Computed values

Crystal, Symmetry, Theory, Magnetization M [μB per atom]
rubidium telluride (Rb2Te2), "P63/mmc, No. 194", r2SCAN+rVV10, 0.00
Mg2Pb intermetallic, "P42/mnm, No. 136", HSE06, 0.00
lanthanum iodide (LaI3), "R-3c, No. 167", r2SCAN, 0.00
Au2PbP2, Cmcm, r2SCAN+rVV10, 0.00
MgZn2-type ScRe2, -, r2SCAN, 0.00
indium titanium oxide (InTi2O5), "C2/m, No. 12", r2SCAN, 0.00
potassium rhodium telluride (KRhTe2), "R-3m, No. 166", r2SCAN+rVV10, 0.00
nickel gold oxide (NiAu2O4), "I4/mmm, No. 139", r2SCAN+U, 0.00